DFT results

formula  space group  case  functional  remark  result
AsNi<sub>2</sub>  P4/nmm  -  DFT-r2SCAN  -  net moment 0.00 μB per atom
AuO<sub>4</sub>YZn<sub>2</sub>  P-3m1  -  the study of doping limits (r²SCAN, against HSE06's band edges)  -  p-type doping limit above the valence-band top 0.03 eV; n-type doping limit below the conduction-band bottom 1.16 eV
Br<sub>3</sub>La<sub>8</sub>Ni<sub>26</sub>  P2/m  -  DFT-r2SCAN  the magnetic order is undecided  net moment 0.16 μB per atom
Cu<sub>2</sub>Se<sub>4</sub>SiSr  I-42m  -  r²SCAN+rVV10  -  shear modulus 19 GPa; Young's modulus 51 GPa
Au<sub>2</sub>CsLuSb<sub>2</sub>  P6<sub>3</sub>/mmc  -  DFT-PBEsol  -  density 9.03 g/cm³; states at Fermi level 0.23 per eV per atom
IMgPSr  P3m1  -  DFT-HSE06  -  theoretical least direct gap 2.92 eV
SrTa2O6  P-31m  (10-11) surface, against: SiC  DFT-r2SCAN  about 2.2 eV less on a face of like energy  semilocal ionisation energy 7.57 eV; semilocal electron affinity 2.59 eV
Gd<sub>7</sub>O<sub>32</sub>Ta<sub>8</sub>Ti  C2  -  DFT-r2SCAN  -  theoretical band gap 1.02 eV
GaNi<sub>2</sub>Pd<sub>4</sub>Si<sub>5</sub>  Pmc2<sub>1</sub>  -  DFT-r2SCAN  -  net moment 0.00 μB per atom
B<sub>2</sub>Cd<sub>7</sub>F<sub>8</sub>S<sub>6</sub>  P1  no spin  r²SCAN+rVV10  -  theoretical band gap 1.73 eV
CaSn2Te3  I4/mmm  -  DFT-r2SCAN  -  density 5.61 g/cm³; energy above competing phases 12 meV/atom; cohesive energy 3.36 eV/atom
O<sub>12</sub>PtSr<sub>4</sub>Ti<sub>3</sub>  P4/mnc  -  DFT-HSE06  -  theoretical band gap with spin-orbit coupling 3.17 eV
Al<sub>3</sub>OY<sub>6</sub>  Cmc2<sub>1</sub>  -  r²SCAN+rVV10  the magnetic order is undecided  largest atomic moment 0.07 μB; magnetisation 0.03 T; size of the spin polarisation at Fermi level 9 %
Ac<sub>2</sub>Pd<sub>6</sub>Si  Pmmn  (120) facet  DFT (LDA)  -  surface energy 1.41 J/m²
HfTi2O6  I41/amd  -  DFT-HSE06  -  theoretical band gap 3.66 eV
Ru2B  P-6m2  (0001) surface, slab: large  DFT-r2SCAN  -  adsorption energy of N by r2SCAN -1.96 eV; adsorption energy of O by r2SCAN -1.09 eV; adsorption energy of N less that of O by r2SCAN -0.87 eV